DFT results

According to DFT (PBE), a TmNaO2(001) slab in I4_1/amd (10.3 Å thick layer) has a largest local magnetic moment (spin contribution) of 1.805 μ_B.
According to DFT-LDA, MnNaP in P4/nmm has a net magnetization of 0.5 Bohr magnetons per atom.
According to r2SCAN meta-GGA, Si6CSnGe4 in Cm (remark: doubtful: it includes the strain energy of another functional's geometry) has a ΔHf of 0.2 eV per atom.
According to DFT (PBE), an AlGa2As2Sb(11-20) slab in P3m1 (8.4 Å thick layer) has an ionisation energy of 4.9 eV.